First-principles data

Compound, Space group, Case, Functional, avg. NN distance rNN [Å], Distance between the top and bottom atomic planes of the slab [Å], Shortest interatomic distance [Å]
CuPt-ordered Ga2PAs, R3m, "(11-20) surface, 8.0 Å film", DFT-PBE, 2.388, 6.664, 2.351
(112̄0) rhombohedral BaSrNF surface, R3m, film thickness 3.8 Å, DFT-PBEsol, 2.385, 2.237, 2.354